Computed values

According to r2SCAN+rVV10 on rescaled r2SCAN geometries, a C interstitial defect ($\mathrm{C_{i}}$) in WSi$_{2}$ (I4/mmm) (CH$_{4}$ and H$_{2}$ partial pressures of 1 bar each, compound formation neglected) (remark: not checked against measurements) has a log10 of the solubility in C atoms per host atom (100 °C) of -70.4, a log10 of the solubility in C atoms per host atom (400 °C) of -36.5 and a log10 of the solubility in C atoms per host atom (800 °C) of -20.5.